When LiSiVO₅ (space group P2₁/m, monoclinic) is calculated with PBE+U, the maximum local spin moment is 0.000 μB.